Simulation summary

Calculations on monoclinic VMoS4 (C2/m) with rev-vdW-DF2 yield a near-Fermi-level density of states (DOS, window half-width ≈ 0.4 eV) of 0.547 states/eV per atom.

With SCAN, we obtain for neutral N in an interstitial position in tetragonal Ru3WSi2 (P4/mmm) (24-atom cell, μ_i = μ_i(pure element)) (remark: doubtful: it includes the strain energy of another functional's geometry) a ΔE_f of -0.44 eV.

With r2SCAN+rVV10, we obtain for a 2D sheet of rhombohedral Bi2CaO4 (R-3m) (number of layers: 1) an E_form of -1.82 eV per atom.

With DFT (r2SCAN), we obtain for a (100) slab of tetragonal Pt7MnSi2 (I4/mmm) (slab thickness = 7.9 Å) (remark: not the ground state) an E_vac − E_F of 5.07 eV.

Calculations on a 2D sheet of monoclinic PtZrHfSe6 (Cm) (number of layers: 1) with HSE12+SOC yield a calculated E_g^dir of 1.421 eV.

With BEEF-vdW, we obtain for a neutral Ni-on-Ag antisite defect in tetragonal Al4AgNi2Co (P4/mmm) (32-atom host supercell) a near-Fermi-level density of states (DOS, window half-width ≈ 0.4 eV) of 0.450 states/eV per atom, a spin polarization around the Fermi energy of -12.80 % and a largest on-site spin moment of 0.737 μ_B.

With DFT (r2SCAN), we obtain for a neutral Ir vacancy in IrCo2Ni3Si6 (Pmm2) (48-atom cell) an average outward displacement of the defect's nearest neighbors of -0.070 angstrom and a maximum host-atom displacement Δr_max of 0.136 angstrom.

Calculations on rhombohedral GaFe6 (R-3m) with DFT (LDA) yield a magnetic moment per atom of 2.04 μB per atom.